Computed values

| Formula | Space group | Functional | Mean atomic volume [Å³/atom] |
|---|---|---|---|
| LiMnSbO | Pmma, #51 | DFT (PBEsol) | 15.8 |